Calculated properties

When ClMoN (No. 59) is calculated with DFT-r2SCAN, the maximum local moment m_max is 0.52 μB, the magnetization is 0.00 T, the abs((N_↑ − N_↓)/(N_↑ + N_↓)) at EF is 0.00 % and the energy advantage of parallel spin alignment over the best alternative arrangement is -54 meV per magnetic atom.
When Cu2MoO4 (I-4) is calculated with r2SCAN+U, the ρ is 4.94 g/cm3 and the formation energy with respect to competing phases is 113 meV per atom.
We ran DFT-r2SCAN on AsSr2 (No. 166) (spin-orbit: if heavy) and found that its phonon-limited resistivity along the most conductive direction at 300 K is 44.98 μΩ·cm, its ratio of the largest to the smallest principal resistivity is 5.58, its r2SCAN Ziman electron-phonon resistivity at 77 K, SOC-corrected where applicable is 13.67 μΩ·cm, its (1/ρ)(dρ/dT) of the phonon-limited resistivity at 300 K in r2SCAN with any SOC correction is 0.341 % per K, its r2SCAN Drude scattering time τ of electrons at 300 K, including any SOC correction is 19.0 fs and its Drude plasma energy at the r2SCAN level, with any correction for the spin-orbit interaction is 2.04 eV.
When B6O12Te (No. 148) is calculated with DFT-r2SCAN, the elastic shear modulus is 28 GPa and the Young's modulus (Y) is 72 GPa.